Computed values

We ran B2GP-PLYP-D3(BJ)//ωB97X-D3(BJ) on the gas-phase dissociation BCl(NEt2) → BCl + NEt2 (remark: not checked against measurements) and found that its bond dissociation energy at 0 K is 3.76 eV.

When the gas-phase dissociation ZnEt(NEt2) → Zn(NEt2) + C2H5 is calculated with r2SCAN-D4//ωB97X-D3(BJ) (remark: not checked against measurements), the bond dissociation energy at 0 K is 2.78 eV.

We ran PBE0-D3(BJ)//ωB97X-D3(BJ) on the gas-phase dissociation GaMe2(NC4H8) → GaMe2 + NC4H8 (ligand: pyrrolidino) (remark: not checked against measurements) and found that its bond dissociation energy at 0 K is 3.21 eV.

When the gas-phase dissociation Ag(PMe3) → Ag + PMe3 is calculated with CCSD(T)//ωB97X-D3(BJ) (remark: not checked against measurements), the bond dissociation energy at 0 K is 0.52 eV.

When the gas-phase dissociation styrene → Ph + C2H3 is calculated with ωB97M-V//ωB97X-D3(BJ) (remark: not checked against measurements), the bond dissociation energy at 0 K is 4.94 eV.

When the gas-phase dissociation GeHMe3 → GeHMe2 + CH3 is calculated with PBE0-D3(BJ)//ωB97X-D3(BJ) (remark: not checked against measurements), the bond dissociation energy at 0 K is 3.31 eV.

We ran CCSD(T)//ωB97X-D3(BJ) on the gas-phase dissociation SnCl(NH2) → SnCl + NH2 (remark: not checked against measurements) and found that its bond dissociation energy at 0 K is 3.28 eV.

When cleavage of the CoCl–F bond in gas-phase CoFCl is calculated with CCSD(T)//ωB97X-D3(BJ) (remark: not checked against measurements; spin-contaminated), the bond dissociation energy at 0 K is 5.32 eV.

We ran r2SCAN-D4//ωB97X-D3(BJ) on cleavage of the PtO–O bond in gas-phase PtO$_2$ (remark: not checked against measurements) and found that its bond dissociation energy at 0 K is 5.04 eV.

When the gas-phase dissociation AlMe(SH) → AlMe + SH is calculated with PBE0-D3(BJ)//ωB97X-D3(BJ) (remark: not checked against measurements), the bond dissociation energy at 0 K is 2.71 eV.

When cleavage of the CH$_3$CF$_2$–H bond in gas-phase CH$_3$CHF$_2$ (parent molecule: 1,1-difluoroethane) is calculated with r2SCAN-D4//ωB97X-D3(BJ) (remark: not checked against measurements), the bond dissociation energy at 0 K is 4.02 eV.

We ran B2GP-PLYP-D3(BJ)//ωB97X-D3(BJ) on the gas-phase dissociation ScCl2(OMe) → ScCl2 + OCH3 (remark: not checked against measurements) and found that its bond dissociation energy at 0 K is 5.30 eV.